DFT results

compound & symmetry & functional & result \\
\hline
antimony thiophosphate & No. 2 & HSE & calculated band gap E_g 2.75 eV \\
BaCd4Ge2 & No. 65 & isotropic Eliashberg theory in r2SCAN & superconducting transition temperature from isotropic Eliashberg theory 0.2 K \\